Simulation summary

Compound, Symmetry, Case, Method, N(E) within ~0.2 eV of E_F [states/eV per atom]
YRuRhSn, F-43m, "(110) surface, 6.9 Å film", DFT-LDA, 0.592